{"compound": "amorphous InGaZnO4 quenched at 270 K/ps", "system": "O atom (bonded to 1 In, 1 Ga and 2 Zn; 3.61 Å from the defect) at interstitial H (charge +1; as a hydroxyl; nearest metals Ga at 2.5 Å, Ga at 2.6 Å, Ga at 2.7 Å, In at 2.8 Å and Zn at 2.8 Å)", "method": "LAK on r2SCAN geometries", "remark": "such values missed their lab check; a learned potential made the glass", "¹⁷O quadrupole coupling constant (C_Q) [MHz]": 2.11}
{"compound": "methylated amorphous SiO2 with 2.8 Si-CH3/nm² and 1.4 OH/nm² (model of SiOCH)", "system": "reaction GeH4 → GeH3* + H* (with the H going to the surface's O, opening one of the surface's Si-O bonds), supercell area 1.45 nm², p_gas = 10 Pa", "method": "transition-state theory on ωB97M-V//r2SCAN+rVV10", "remark": "r2SCAN+rVV10 missed its lab check on sticking probabilities; a lower path may exist; one patch of a glass that a learned potential made; the slab may have a lower form; with estimated vibrations", "log10 of the net turnover frequency in s⁻¹ at 150 °C, neglecting competing reactions": -30.5, "log10 of the net turnover frequency in s⁻¹ at 250 °C, neglecting competing reactions": -24.4, "log10 of the net turnover frequency in s⁻¹ at 350 °C, neglecting competing reactions": -20.2, "log10 of the net turnover frequency in s⁻¹ at 450 °C, neglecting competing reactions": -17.1}